When hexagonal YCo3Al2 intermetallic (space group P6/mmm) is calculated with r2SCAN, the atomic volume is 14.9 Å³/atom. When monoclinic Ag4In3Sn2 intermetallic (space group C2/m) is calculated with r2SCAN, the reflectance (λ = 450 nm) is 75 %, the reflectance (λ = 550 nm) is 74 %, the reflectance (λ = 633 nm) is 76 % and the reflectance (λ = 650 nm) is 77 %.